First-principles data

We ran r²SCAN+D3(BJ) on Sn3PtS6Se2 (P3m1, no. 156) and found that its effective mass of electrons is 0.53 mₑ.
When Cs2Na2STe (P4mm, no. 99) is calculated with r²SCAN, the effective mass of electrons is 0.27 mₑ.
We ran HSE on Cs2Na2HfTe4 (C222, no. 21) and found that its formation energy from the elements is -1.14 eV per atom.
When SrHgSi (P63/mmc, no. 194) (+1.6% uniaxial strain along [0001]) is calculated with SOGGA, the calculated band gap Eg is 0.00 eV.
We ran HSE on HfIrPtNi (Pmmm, no. 47) (remark: doubtful: the cells may be in different spin or electronic states, so their differences needn't come from the stated change) and found that its volume is 15.0 A^3/atom.
When Pt5S3Se5Te2 (P3m1, no. 156) (at 2 GPa) is calculated with BEEF-vdW, the volume is 21.4 A^3/atom.
We ran GGA-PBEsol on ScTlSnBr6 (P312, no. 149) (-0.75% uniaxial strain along [1-100]) and found that its average ε∞ is 4.692 and its orientationally averaged refractive index in the long-wavelength limit is 2.166.
When TaRh2Al (Fm-3m, no. 225) is calculated with GGA-PBEsol, the electronic density of states near the Fermi level (within about 0.2 eV) is 1.060 states/eV per atom and the Fermi-surface average of vF is 2.516 10⁵ m/s.
When MgInAlTe4 (I-4, no. 82) is calculated with HSE, the calculated direct gap Eg,dir is 2.370 eV.
We ran GGA-PBEsol on Sc3ZrSn2 (P-4m2, no. 115) and found that its formation energy from the elements is -0.60 eV per atom.
When Rb2InBiCl6 (R3) is calculated with SevenNet-l3i5 (machine-learned potential), the G_VRH is 2.07 GPa, the E_Hill is 5.94 GPa, the single-crystal elastic constant C11 is 19.87 GPa, the single-crystal elastic constant C12 is 17.75 GPa, the single-crystal elastic constant C13 is 12.53 GPa and the single-crystal elastic constant C33 is 14.53 GPa.
We ran HISS on HgNi (Pm-3m) (-0.75% biaxial strain in the (001) plane) (remark: without LO-TO splitting) and found that its top zone-centre optical mode is 187 1/cm.
When CaAg3Zn2 (Cmmm, no. 65) is calculated with LDA, the formation energy from the elements is -0.25 eV per atom.
We ran BEEF-vdW on MgZnPbSnS4 (P2/m) and found that its volume is 22.0 A^3/atom.
When CsK2Sb (Fm-3m) (-1% biaxial strain in the (001) plane) is calculated with GGA-PBEsol, the volume is 38.5 A^3/atom.
We ran HSE on Pd6CuNiZn4 (I4/mmm, no. 139) (remark: doubtful: a missing or small moment may come from starting with too little spin, or none) and found that its electronic density of states near the Fermi level (within about 0.4 eV) is 0.275 states/eV per atom and its mixing energy relative to Pd3CuZn2 and Pd3NiZn2 in the P4/mmm structure is 61.66 meV/atom.